Simulation summary

formula  symmetry  system  method  remark  result
bare Mo(110) slab  -  surface Mo atom (bonded to 10 Mo, and to C and Al of the adsorbate; 0.1 Å above the adsorbate-free surface's top heavy atom) beside reacted AlEt3 (split into C4H10Al (on Mo) and C2H5 (on Mo)), 0.89 nm⁻² coverage  RPBE ΔSCF on r2SCAN+rVV10 geometries  its lab check passed, but had no case like this; other products may be lower  E_B(Mo 3d5/2) (E_F = 0, calibrated to one experimental line) 227.78 eV; Mo 3d5/2 binding energy shift relative to the substrate peak -0.11 eV
gas-phase dissociative electron attachment e⁻ + GeMe3(NSi2H6) → GeMe2(NSi2H6) + CH3⁻  -  -  ωB97M-V//ωB97X-D3(BJ)  not checked against measurements  thermochemical threshold at 0 K 3.37 eV
gaseous SiMe⁻  -  triplet, anion of: methylsilicon  B2GP-PLYP-D3(BJ)//ωB97X-D3(BJ)  the singlet is spin-contaminated, so the true gap is probably about twice this  singlet energy relative to the triplet (without ZPE) 0.22 eV
the reaction cymene* → cyclo[C(CH(CH3)2)CHCHC(CH2)CHCH]* + H* on Ru(0001)  -  cymene: p-cymene  r2SCAN+rVV10//rev-vdW-DF2  not checked against measurements  Δ_rE for separately adsorbed species -0.63 eV
ZnS  F-43m, No. 216  coherent twin interface on the (111) plane, rotation twin, electron density of 10×10²⁰ /cm³ in the conduction band  r2SCAN  -  dilatation normal to the fault plane 0.012 Å
amorphous In-Zn-O with In:Zn = 5:1  -  O atom (bonded to 3 In and 1 Zn at 1.96 to 2.42 Å), defect-free, melt-quenched sample 1  LAK on r2SCAN geometries  such values missed their lab check; a learned potential made the glass  ¹⁷O quadrupolar coupling constant C_Q 2.82 MHz
AlSb  F-43m, No. 216  slip by 1/2[1-10] on the (111) plane, shuffle set, n = 10×10²⁰ cm⁻³  HSE06 on r2SCAN geometries  not checked against measurements  unstable stacking energy, atoms relaxed laterally as well as along the fault normal 632 mJ/m²
low quartz (SiO2)  -  H_i–F_O pair, charge -1, spin 1/2, about C1 symmetry, nucleus: F with 1 Si at 1.68 Å, part of the defect, 2.79 Å from the atom with the most spin  r2SCAN on HSE06 geometries  this charge is never the stable one; in a test radical the isotropic part was over 25% off the all-electron value  isotropic ¹⁹F hyperfine coupling constant 56.1 MHz; anisotropic ¹⁹F hyperfine constant b (A∥ = a + 2b) 58.8 MHz
single gas-phase pair of neutral Rh and Hf atoms  -  head-on approach along the lowest potential curve found, at the stated c.m. energy  scalar-relativistic Hartree-Fock  not checked against measurements; lacks spin-orbit coupling, which matters here  minimum internuclear distance at a collision energy of 1 eV 1.987 Å; minimum internuclear distance at a collision energy of 3 eV 1.785 Å; minimum internuclear distance at a collision energy of 10 eV 1.590 Å; minimum internuclear distance at a collision energy of 30 eV 1.392 Å; minimum internuclear distance at a collision energy of 100 eV 1.155 Å
a-In–Ga–Zn–O with cation ratio In:Ga:Zn = 4:1:1  -  O atom (neighbours Zn at 1.94 Å (which has 5 O), In at 2.04 Å (6 O), In at 2.05 Å (5 O); 3.16 Å from the defect) at an O vacancy (charge 0; the missing O was bonded to 3 In and 1 Zn; nearest metals In at 1.9 Å, In at 2.0 Å, In at 2.4 Å, Zn at 2.7 Å and Ga at 3.6 Å)  r2SCAN  not checked against measurements; a learned potential made the glass; it may ionize in a larger cell; with the core hole its sign may differ  initial-state ΔBE(O 1s) vs. the O mean in the defect-free film -0.65 eV; initial-state ΔBE(O 1s) vs. the same atom without the defect -0.32 eV
glassy InGaZnO4  -  O atom (bonded to 1 In, 1 Ga and 1 Zn; 2.89 Å from the defect) at an O vacancy (charge +2; the missing O was bonded to 1 In, 1 Ga and 1 Zn; nearest metals In at 2.2 Å, Ga at 2.4 Å, Zn at 2.7 Å, Zn at 2.8 Å and In at 3.2 Å)  HSE06 on r2SCAN geometries  such values missed their lab check; a learned potential made the glass  ¹⁷O quadrupolar coupling constant C_Q 4.06 MHz
surface dissociation step CN(ad) → C(ad) + N(ad) on Al3Sc(111), Al/Sc termination  -  -  harmonic transition-state theory on optB88-vdW//rev-vdW-DF2  the same calculation in rev-vdW-DF2 missed its lab check on barriers; the surface itself rearranges  log10 of the forward rate coefficient in s⁻¹ at 200 °C 5.9; log10 of the forward rate coefficient in s⁻¹ at 300 °C 7.1; log10 of the forward rate coefficient in s⁻¹ at 400 °C 8.0
TiSi2  Fddd  interstitial Ta  PBEsol on r2SCAN geometries  not checked against measurements; a lower, disordered structure isn't counted; it pushes an atom of Ti off its site  E_sol(Ta) vs. bulk Ta 3.06 eV
H atom elimination from IrH(CO)4 upon gas-phase electron capture to leave the Ir(CO)4⁻ anion  -  -  r2SCAN-D4//ωB97X-D3(BJ)  not checked against measurements  thermochemical threshold at 0 K -0.02 eV
the gas-phase dissociative ionization e⁻ + ZnMe2(NH3) → ZnMe2⁺ + NH3 + 2 e⁻  -  -  ωB97M-V//ωB97X-D3(BJ)  not checked against measurements  thermochemical threshold at 0 K 9.30 eV
single gas-phase pair of neutral Sr and Ba atoms  -  minimum-energy electronic state among those found  scalar-relativistic r2SCAN  -  HOMO eigenvalue at an interatomic distance of 0.8 Å -3.09 eV; HOMO eigenvalue at an interatomic distance of 0.9 Å -3.05 eV; HOMO eigenvalue at an interatomic distance of 1 Å -3.02 eV; HOMO eigenvalue at an interatomic distance of 1.1 Å -3.14 eV; HOMO eigenvalue at an interatomic distance of 1.2 Å -3.28 eV; HOMO eigenvalue at an interatomic distance of 1.3 Å -3.09 eV
the reaction BC* → B* + C* on Si-terminated PtSi(011) (axes b < a < c)  -  -  rev-vdW-DF2  not checked against measurements; the surface itself rearranges  Δ_rE for separately adsorbed species 1.43 eV
product complex of the gas-phase ligand exchange Nb((CH3)3CN)(N(CH3)2)3 + SiH2Cl2 → Nb((CH3)3CN)(N(CH3)2)2Cl + SiH2ClN(CH3)2  -  S = 0  PW6B95-D3(BJ)//ωB97X-D3(BJ)  not checked against measurements  enthalpy relative to the separated reactants at 298 K -143.4 kJ/mol
otherwise hydrogen-covered silicon (110) face  -  loss peak (mostly the Si-H stretch of SiH bonded to three Si) in the infrared difference spectrum (after less before, reacting groups only, field normal to the surface, 20 cm-1 line width) of the step AsH3(g) → AsH2* + H* (at two bonded surface atoms (bare Si and bare Si)), cell covering 1.3 square nanometres  r2SCAN+rVV10  the product may have lower forms  harm. freq. 2140 cm^-1
ZrO2 with the monoclinic P21/c structure and dual cation substitution by La (6.25%) and Nb (6.25%)  -  cell and ions relaxed to zero stress, single Zr28La2Nb2O64 SQS cell  r2SCAN+rVV10  -  mean atomic charge of La from Bader analysis 2.14 e; mean atomic charge of Zr from Bader analysis 2.68 e; mean atomic charge of Nb from Bader analysis 2.87 e; mean atomic charge of O from Bader analysis -1.33 e
A15 Mo3Ga  Pm-3n  r2SCAN structure  HSE06  -  ρλ at constant λ 13.1 ×10⁻¹⁶ Ω m²
BH2OC(CH3)(CHC(CH3)(O)) adsorbed on Rh(111)  -  -  optB88-vdW//rev-vdW-DF2  the same calculation in rev-vdW-DF2 missed its lab check; some starts fell apart, so it may be short-lived  E_ads (negative if bound) -1.62 eV; formation energy ΔE_f with respect to gaseous BH3, H2O, CH4 and H2 1.85 eV
monolayer Ga2Se3 in the α-In2Se3 structure  -  biaxially strained by -1%, initialized in a polar state and then relaxed, six-coordinate metal layer above the four-coordinate one  HSE06 on r2SCAN+rVV10 geometries  not checked against measurements  valence band edge relative to the vacuum level above the top surface (at 0.28 of the distance from Γ to M) -6.541 eV; CB edge position (M point) vs. top vacuum level -4.652 eV
exchange reaction MoI4(g) + Al(CH3)3(g) → Mo(CH3)I3(g) + Al(CH3)2I(g)  -  -  r2SCAN-D4//ωB97X-D3(BJ)  not checked against measurements  ΔH_rxn at 298 K -27.3 kJ/mol
gas-phase reaction MoOF4 + SiF(OSiH3)3 → Mo(OSi(OSiH3)3)F5  -  second reactant: a molecular model of a fluoride; surface modeled: silica  transition-state theory with Eckart tunneling on r2SCAN-D4//ωB97X-D3(BJ) (ωB97X-V for some structures)  not checked against measurements  log10(k_∞/cm³ molecule⁻¹ s⁻¹) at 100 °C -30.7; log10(k_∞/cm³ molecule⁻¹ s⁻¹) at 200 °C -27.5; log10(k_∞/cm³ molecule⁻¹ s⁻¹) at 300 °C -25.5; log10(k_∞/cm³ molecule⁻¹ s⁻¹) at 400 °C -24.0
Ba-doped m-ZrO2 (P21/c), 3.12 cat% Ba, with 1.56% compensating O vacancies  -  lattice-matched to the polar phase's (001) plane under +2% biaxial strain, own minimum-energy orientation, cation disorder from a single Zr31BaO63 SQS  r2SCAN+rVV10  -  ECN of Ba 5.8; d_mean(Ba), bond length 2.542 Å; ECN of Zr 6.6; d_mean(Zr), bond length 2.137 Å; ECN of O 3.3; d_mean(O), bond length 2.140 Å
hydrogenated amorphous silicon nitride (SiN:H) with 20% H (modelled as Si44N62H26)  -  one Ne atom, at one cell's lowest site, centred 2.18 Å from the nearest atom of the undisturbed glass, closest contact Ne to H 2.26 Å  r2SCAN+rVV10  not checked against measurements; the glass is a bond-switching model  incorporation energy E_inc (free-gas reference, negative means bound) 0.01 eV; vibrational zero-point contribution to the solution energy E_sol 0.02 eV
amorphous In-Ga-O with In:Ga = 1:1  -  O atom (neighbours Ga at 1.83 Å (which has 4 O), Ga at 1.87 Å (4 O), In at 2.09 Å (5 O)), no defects, quench #3, broadening = 1 eV, energy calibrated to expt. ZnO peak  r2SCAN with half a core hole  not checked against measurements; a learned potential made the glass  oxygen K-edge photoabsorption cross section at peak 1 of 3 0.97 Mb; σ_peak (O K-edge, 2nd of 3 peaks) 1.66 Mb; O K-edge absorption cross section at the 3rd of 3 peaks 0.42 Mb
gaseous Ag(PH3)⁺  -  singlet, cation of: (phosphine)silver  ωB97X-D3(BJ)  -  Ag Hirshfeld charge 0.61 e; phosphine ligand charge (Hirshfeld) 0.39 e
substitutional Ga on the W site in freestanding 2H-WSe2 monolayer  -  -  HSE06  such values missed their lab check  trap level E_t − E_v (0/−) 1.16 eV; trap depth E_c − E_t (0/−) 0.92 eV; defect level ε(0/-1) with respect to the vacuum level -4.31 eV
polar orthorhombic (Pca21) Hf0.5Zr0.5O2 with Y on 6.25% of the cation sites and compensating vacancies on 1.56% of the O sites  -  (111)-oriented film, ε = +2% (biaxial), one Hf15Zr15Y2O63 special quasirandom structure, monodomain, x1 along the long cell axis, x3 along P referenced to fluorite  PBEsol  not checked against measurements  elastic constant C44 73 GPa; elastic constant C55 54 GPa; elastic constant C66 93 GPa
pseudomorphic Rh on Ta(100)  -  -  rev-vdW-DF2  the same calculation in r2SCAN+rVV10 missed its lab check on wetting  ΔE per atom for adding monolayer 1 from unstrained bulk metal (< 0 for wetting) -1.46 eV; formation energy per atom of monolayer 2 relative to the unstrained bulk metal 0.65 eV; formation energy per atom of monolayer 3 relative to the unstrained bulk metal 0.18 eV; surface energy change Δγ at 1 ML, with the film metal referenced to its bulk -2.14 J m-2; first-layer binding energy per atom with respect to isolated gas-phase atoms (positive if bound) 7.57 eV; overlayer-to-subsurface energy difference per atom, E_sub − E_surf, for the first ML capped by one substrate layer 1.00 eV